compound  case  method  remark  Ta-Ta bond length (min) [Å]  maximum bond distance r_max(Ta–Ta) [Å]  bond length between surface Ta and adsorbate N [Å]
adsorbate-free Ta (110) facet  surface Ta atom (bonded to 14 Ta, and to N of the adsorbate; 2.2 Å below the adsorbate-free surface's top heavy atom) beside reacted NF3 (split into N (on Ta) and 3 × F (on Ta)), coverage 0.81 per nm²  r2SCAN+rVV10  other products may be lower  2.84  3.36  2.34